Calculations on BaSrRhGe [R3m, rhombohedral] with PET-MAD-S 1.6 (machine-learned potential) yield an elastic constant C44 of 2.20 GPa and a Poisson's ratio (Hill average) of 0.353.
With SevenNet-l3i5 (machine-learned potential), we obtain for PbGe2Si2 [R3m, rhombohedral] an elastic constant C44 of 16.84 GPa, a Poisson's ratio (Hill average) of 0.332, a longitudinal speed of sound in a polycrystal of 3.884 km/s, a transverse speed of sound in a polycrystal of 1.948 km/s and an elastic Debye temperature of 219.1 K.
With SevenNet-l3i5 (machine-learned potential), we obtain for GdScO2 [R-3m, rhombohedral] an elastic constant C44 of 27.71 GPa, a Poisson's ratio (Hill average) of 0.320, a longitudinal speed of sound in a polycrystal of 5.035 km/s, a transverse speed of sound in a polycrystal of 2.593 km/s and an elastic Debye temperature of 330.9 K.
With PET-OMat-S (machine-learned potential), we obtain for Al6P5Sb [P3m1, trigonal] an elastic constant C44 of 35.09 GPa, a Poisson's ratio (Hill average) of 0.269, a Vickers hardness (empirical estimate) of 6.055 GPa, a longitudinal speed of sound in a polycrystal of 6.809 km/s, a transverse speed of sound in a polycrystal of 3.829 km/s and an elastic Debye temperature of 451.4 K.
With rVV10, we obtain for In4Se3S [R3m] an elastic constant C44 of 10.04 GPa and a Poisson's ratio (Hill average) of 0.286.
With PET-OMat-S (machine-learned potential), we obtain for CuZn2AlTe4 [I-42m] an elastic constant C44 of 30.73 GPa, a Poisson's ratio (Hill average) of 0.295, a longitudinal speed of sound in a polycrystal of 3.806 km/s, a transverse speed of sound in a polycrystal of 2.051 km/s and an elastic Debye temperature of 222.5 K.
Calculations on TiAgZnGa [P4mm] with PET-OMAD-S (machine-learned potential) yield an elastic constant C44 of 60.11 GPa, a Poisson's ratio (Hill average) of 0.326, a longitudinal speed of sound in a polycrystal of 4.554 km/s, a transverse speed of sound in a polycrystal of 2.312 km/s and an elastic Debye temperature of 310.9 K.
Calculations on InGa3AlAs5 [R3m, rhombohedral] with PET-OMAD-S (machine-learned potential) yield an elastic constant C44 of 28.64 GPa, a Poisson's ratio (Hill average) of 0.273, a Vickers hardness (empirical estimate) of 4.938 GPa, a longitudinal speed of sound in a polycrystal of 4.556 km/s, a transverse speed of sound in a polycrystal of 2.545 km/s and an elastic Debye temperature of 293.0 K.
With PET-OMat-S (machine-learned potential), we obtain for Ag4IClBr2 [I-4] an elastic constant C44 of 7.45 GPa, a Poisson's ratio (Hill average) of 0.420, a longitudinal speed of sound in a polycrystal of 2.624 km/s, a transverse speed of sound in a polycrystal of 0.973 km/s and an elastic Debye temperature of 104.0 K.
Calculations on In2Al3As3P2 [R3m, rhombohedral] with PET-OMat-S (machine-learned potential) yield an elastic constant C44 of 31.60 GPa, a Poisson's ratio (Hill average) of 0.265, a Vickers hardness (empirical estimate) of 5.391 GPa, a longitudinal speed of sound in a polycrystal of 5.263 km/s, a transverse speed of sound in a polycrystal of 2.978 km/s and an elastic Debye temperature of 338.9 K.
Calculations on RuCuZn2 [P4/mmm, tetragonal] with MACE-MPA-0 (machine-learned potential) yield an elastic constant C44 of 109.0 GPa, a Poisson's ratio (Hill average) of 0.323, a longitudinal speed of sound in a polycrystal of 5.028 km/s, a transverse speed of sound in a polycrystal of 2.573 km/s and an elastic Debye temperature of 361.7 K.
Calculations on V4FeNi [P4/mmm, tetragonal] with PET-OMat-S (machine-learned potential) yield an elastic constant C44 of 66.77 GPa, a Poisson's ratio (Hill average) of 0.384, a longitudinal speed of sound in a polycrystal of 5.967 km/s, a transverse speed of sound in a polycrystal of 2.590 km/s and an elastic Debye temperature of 375.0 K.
Calculations on MgLaSn [I4/mmm, tetragonal] with PBEsol yield an elastic constant C44 of 24.65 GPa, a Drude plasma energy (mean over directions) of 2.561 eV, a Drude plasma energy (in the basal plane) of 2.776 eV, a Drude plasma energy (along c) of 2.064 eV, a resistivity times mean free path, ρλ (mean over directions) of 27.27 10⁻¹⁶ Ω m² and a resistivity times mean free path, ρλ (in the basal plane) of 25.15 10⁻¹⁶ Ω m².
Calculations on Ca3SeTe2 [P-3m1] with MACE-MPA-0 (machine-learned potential) yield an elastic constant C44 of 30.50 GPa, a Poisson's ratio (Hill average) of 0.219, a longitudinal speed of sound in a polycrystal of 4.244 km/s, a transverse speed of sound in a polycrystal of 2.546 km/s and an elastic Debye temperature of 268.0 K.
Calculations on La2RhSe [P4/mmm, tetragonal] with MACE-MPA-0 (machine-learned potential) yield an elastic constant C44 of 19.85 GPa, a Poisson's ratio (Hill average) of 0.326, a longitudinal speed of sound in a polycrystal of 3.754 km/s, a transverse speed of sound in a polycrystal of 1.908 km/s and an elastic Debye temperature of 210.9 K.
With SevenNet-0 (machine-learned potential), we obtain for Na3TaSe4 [I-42m, tetragonal] an elastic constant C44 of 4.48 GPa, a highest zone-centre vibration of the computed cell of 272.2 cm⁻¹, a Poisson's ratio (Hill average) of 0.358, a longitudinal speed of sound in a polycrystal of 2.437 km/s, a transverse speed of sound in a polycrystal of 1.146 km/s and an elastic Debye temperature of 119.7 K.
With PET-OMat-S (machine-learned potential), we obtain for KNaMg2As2 [P4mm, tetragonal] an elastic constant C44 of 9.03 GPa, a Poisson's ratio (Hill average) of 0.271, a longitudinal speed of sound in a polycrystal of 4.079 km/s, a transverse speed of sound in a polycrystal of 2.285 km/s and an elastic Debye temperature of 256.7 K.
Calculations on SnBiSe3 [R-3] with rVV10 yield an elastic constant C44 of 11.15 GPa and a Poisson's ratio (Hill average) of 0.303.
Calculations on Ga5N4Sb [R3m, rhombohedral] with PET-MAD-S 1.6 (machine-learned potential) yield an elastic constant C44 of 12.18 GPa and a Poisson's ratio (Hill average) of 0.323.
With MACE-MPA-0 (machine-learned potential), we obtain for VAu [P4/mmm, tetragonal] an elastic constant C44 of 99.67 GPa, a Poisson's ratio (Hill average) of 0.315, a longitudinal speed of sound in a polycrystal of 4.370 km/s, a transverse speed of sound in a polycrystal of 2.272 km/s and an elastic Debye temperature of 301.7 K.
With SevenNet-l3i5 (machine-learned potential), we obtain for Rb2SF4Br2 [I4/mmm, tetragonal] an elastic constant C44 of 2.54 GPa, a Poisson's ratio (Hill average) of 0.363, a longitudinal speed of sound in a polycrystal of 2.436 km/s, a transverse speed of sound in a polycrystal of 1.131 km/s and an elastic Debye temperature of 127.1 K.
With PET-MAD-S 1.6 (machine-learned potential), we obtain for SrGeTe2 [R-3m] an elastic constant C44 of 38.04 GPa, a Poisson's ratio (Hill average) of 0.246, a longitudinal speed of sound in a polycrystal of 3.804 km/s, a transverse speed of sound in a polycrystal of 2.208 km/s and an elastic Debye temperature of 229.0 K.
Calculations on CoNi5 [P-6m2, hexagonal] with EAM (force field) yield an elastic constant C44 of 56.42 GPa, a Poisson's ratio (Hill average) of 0.306, a longitudinal speed of sound in a polycrystal of 5.409 km/s, a transverse speed of sound in a polycrystal of 2.861 km/s and an elastic Debye temperature of 428.1 K.
Calculations on Cd3Hg2S4Se [R3m] with PBEsol yield an elastic constant C44 of 13.95 GPa, a Poisson's ratio (Hill average) of 0.373, a longitudinal speed of sound in a polycrystal of 3.625 km/s, a transverse speed of sound in a polycrystal of 1.631 km/s and an elastic Debye temperature of 185.8 K.